Compound  Case  Theory  Shortest bond length from Ga to the ligand's ring N [Å]  Longest bond length from Ga to the ligand's ring N [Å]  Shortest gallium–hydroxide bond length [Å]  Longest Ga–OH bond length [Å]  r(Ga–O_water) [Å]
aqueous [Ga(CH2N5)(CH3N5)(OH)2(H2O)] complex  trigonal bipyramidal, singlet, ligand bound by 2 ring N, protonated at ring N; ligand, in any protonation state: 5-aminotetrazolate  B3LYP-D4/C-PCM with no outer waters  1.977  2.062  1.843  1.850  2.256